Simulation summary

| crystal | case | functional | remark | result |
|---|---|---|---|---|
| Si0.5Ge0.5(100) passivated with OH on the Si end and H on the Ge end of every dimer, switching sides from one dimer to the next in the row | C atom (in C5H2F6O2; bonded to O and 2 C, and to Ge of the surface) of reacted hexafluoroacetylacetone (enol) (inserted into a surface Ge-Si bond), at a coverage of 0.82/nm² | r²SCAN ΔSCF on r²SCAN+rVV10 geometries | its lab check passed, but had no case like this; one random arrangement of the alloy; other products may be lower | binding energy Eb of the carbon 1s level with respect to the vacuum level of the surface without adsorbates (calibrated to one measured line) 291.16 eV |
| bare Pd(111) | C atom (in C2H5; bonded to 2 H and C, and to Pd of the surface; one of 2 alike) of reacted GaEt3 (split into C2H5Ga (on Pd) and 2 × C2H5 (on Pd)), coverage 0.95 per nm² | r²SCAN ΔSCF on r²SCAN+rVV10 geometries | its lab check passed, but had no case like this; other products may be lower | C 1s BE (vs. EF, one-point calibration to experiment) 283.17 eV |
| fluorinated m-ZrO2(001) with 7.5 bridging F/nm² | C atom (in C3H9Si; bonded to 3 H and Si; C-Si 1.87 Å) of reacted SiMe3Cl (split into C3H9Si (on O) and Cl (on Zr)), at a coverage of 0.93/nm² | HSE06 ΔSCF on r²SCAN+rVV10 geometries | its lab check passed, but had no case like this; other products may be lower | binding energy Eb of the carbon 1s level with respect to the vacuum level of the surface without adsorbates (calibrated to one measured line) 289.58 eV |
| Cu(111) (clean surface) | C atom (bonded to 3 H and C) of intact adsorbed AlH3(NEtMe2), at a coverage of 1.14/nm² | RPBE ΔSCF on r²SCAN+rVV10 geometries | its lab check passed, but had no case like this; at best metastable, as a reacted form is lower; the hole is probably overscreened in this small cell; a charge-transfer final state, so the main line may lie higher | C 1s BE (vs. EF, one-point calibration to experiment) 285.99 eV |